DD-r²SCAN run on zinc-blende GaP (F-43m, No. 216), gold substitutional on gallium (Au_Ga), net spin 3 μB at charge +1 and 2 μB at charge 0 (remark: the spin is unsure; such values missed their lab check) finished: relaxation energy (charge +1, from the geometry of charge 0) = 0.15 eV, Huang Rhys factor (charge +1, from the geometry of charge 0) = 10, effective phonon energy (charge +1, along the +1/0 configuration coordinate) = 13 meV, relaxation energy (charge 0, from the geometry of charge +1) = 0.16 eV, Huang Rhys factor (charge 0, from the geometry of charge +1) = 10, effective phonon energy (charge 0, along the +1/0 configuration coordinate) = 14 meV
r²SCAN+rVV10 with PBEsol's Born charges and ε∞ run on rutile TiO2 with 1 Ga for Ti and 1 Cl for O in 8 formula units, lowest arrangement found, stress-free, space group Cm, the ideal rutile cell's axes a ≤ b, single domain at 0 K and fixed strain (remark: this method missed its lab check; the cell is polar, so this may be a frozen ferroelectric's response; undoped rutile TiO2 comes out much too soft) finished: permittivity between fields of ±1 MV/cm (along b) = 64.7, polarization induced by 1 MV/cm (along b, in the stiffer sense) = 5.45 μC/cm², energy density stored at 1 MV/cm (along b, in the stiffer sense) = 2.58 J/cm³, polarization induced by 1 MV/cm (along b, in the softer sense) = 5.82 μC/cm², energy density stored at 1 MV/cm (along b, in the softer sense) = 2.80 J/cm³
LC-ωPBE-D3(BJ)/SMD//B3LYP-D4 run on Si-Si bond cleavage in Si(SiH3)(OH)F-SiH3 (a cluster model of silicon) by HF in aqueous solution, 3 further explicit waters, etchant at 1 mol/L, associative path (remark: this method missed its lab check; in ωB97M-V/SMD it lies below a neighboring minimum, so is no barrier from that side) finished: Gibbs energy of the third transition state relative to the separated reactants (H transfer, 25 °C) = 72.4 kJ/mol
r²SCAN+rVV10 run on bare Ir(111) surface, surface Ir atom (bonded to 9 Ir, and to Cl of the adsorbate; level with the adsorbate-free surface's top heavy atom; one of 2 alike) beside intact adsorbed BCl3, coverage 0.98 per nm² (remark: at best metastable, as a reacted form is lower) finished: shortest bond length Ir-Ir = 2.67 Å, longest bond length Ir-Ir = 2.80 Å, bond length Ir-Cl (to the adsorbate) = 2.42 Å
rev-vdW-DF2 run on the reaction cyclo[CH(SiCl2)CHCHCHCH]* → (Cp)* + SiCl2* on Si-terminated C49-TiSi2(021) (axes a < c < b) (remark: not checked against measurements) finished: reaction energy (each species adsorbed separately) = 0.05 eV
HSE06 on r²SCAN geometries run on non-crystalline In–Ga–Zn oxide with [In]:[Ga]:[Zn] = 1:2:1, Ga atom (neighbours O at 1.82, 1.84, 1.86 and 1.89 Å; nearest metal Ga at 3.07 Å; 4.44 Å from the defect) at an O vacancy (charge +1; the missing O was bonded to 1 In and 2 Ga; nearest metals Ga at 1.7 Å, In at 1.8 Å, Ga at 2.8 Å, Zn at 3.3 Å and Ga at 3.4 Å) (remark: not checked against measurements; a learned potential made the glass; this method's Ga and In couplings were 30 to 70% too small in two measured radicals; the isotropic part lacks core polarization; this form is never the stable one in HSE06) finished: isotropic ⁶⁹Ga hyperfine coupling = 34.4 MHz, principal ⁶⁹Ga hyperfine value (smallest in size) = 32.7 MHz, principal ⁶⁹Ga hyperfine value (middle in size) = 33.1 MHz, principal ⁶⁹Ga hyperfine value (largest in size) = 37.3 MHz
rev-vdW-DF2 run on Co(PF3)3* on Co/Si-terminated CoSi2(110) finished: shortest bond from adsorbate Co to surface Si = 2.35 Å, shortest bond from adsorbate Co to surface Co = 2.68 Å, longest Co-P bond length within the adsorbate = 2.09 Å, F-P bond length within the adsorbate = 1.58 Å
harmonic transition-state theory on rev-vdW-DF2 run on dissociation of adsorbed N2H4 into adsorbed NH2NH and H on Rh(111) (remark: this method missed its lab check on barriers) finished: log10 of the forward rate constant in s⁻¹ (200 °C) = 5.9, log10 of the forward rate constant in s⁻¹ (300 °C) = 7.1, log10 of the forward rate constant in s⁻¹ (400 °C) = 8.0, log10 of the backward rate constant in s⁻¹ (300 °C, per site at unit coverages) = 3.1, log10 of the reaction probability per collision from the gas (300 °C) = 0.0